Simulation summary

Ag2CuSr2 in #12
functional: r2SCAN meta-GGA
enthalpy of formation: -0.19 eV per atom

UTl3I7 in #1
functional: r2SCAN+U
enthalpy of formation: -0.87 eV per atom

UCe2S5 in #62
functional: r2SCAN meta-GGA
enthalpy of formation: -2.24 eV per atom

Rb3TlCe3Se8 in R-3m
functional: r2SCAN+rVV10
enthalpy of formation: -1.61 eV per atom

IrGdGe in #62
functional: r2SCAN meta-GGA
enthalpy of formation: -0.94 eV per atom

CoFe4Hf5 in #123
functional: r2SCAN meta-GGA
enthalpy of formation: -0.18 eV per atom

Tl4GeSiSe6 in #1
functional: r2SCAN+rVV10
enthalpy of formation: -0.49 eV per atom

La4RuAu in C2/c
functional: r2SCAN meta-GGA
enthalpy of formation: -0.46 eV per atom

SrBaSi in #216
functional: r2SCAN meta-GGA
enthalpy of formation: -0.42 eV per atom

HgPtTeO6 in P-31c
functional: r2SCAN meta-GGA
enthalpy of formation: -0.79 eV per atom

GdK3Cl6 in #14
functional: r2SCAN+rVV10
enthalpy of formation: -2.48 eV per atom

CdSrTlBr5 in #15
functional: r2SCAN+rVV10
enthalpy of formation: -1.47 eV per atom

ZrMnZn17 in R3m
functional: r2SCAN meta-GGA
enthalpy of formation: -0.09 eV per atom

Ga13Mg2 in #166
functional: r2SCAN meta-GGA
enthalpy of formation: 0.04 eV per atom

Ir3TmB2 in #191
functional: r2SCAN meta-GGA
enthalpy of formation: -0.77 eV per atom

Al2ZnCu4Ti in #123
functional: r2SCAN meta-GGA
enthalpy of formation: -0.23 eV per atom

Ca2YWO6 in P21/c
functional: r2SCAN+U
enthalpy of formation: -3.15 eV per atom

CoFe3 in #65
functional: r2SCAN meta-GGA
enthalpy of formation: -0.13 eV per atom

SrSnSe2 in P21/c
functional: r2SCAN+rVV10
enthalpy of formation: -1.42 eV per atom

La3SbO7 in Cmcm
functional: r2SCAN meta-GGA
enthalpy of formation: -3.15 eV per atom

Co19Cu5O32 in #8
functional: r2SCAN+U
enthalpy of formation: -1.18 eV per atom

V2Rb5S6 in #15
functional: r2SCAN+rVV10
enthalpy of formation: -1.36 eV per atom

PtV2Nb in #40
functional: r2SCAN meta-GGA
enthalpy of formation: -0.46 eV per atom

MnY3Ca3S8 in #166
functional: r2SCAN meta-GGA
enthalpy of formation: -2.21 eV per atom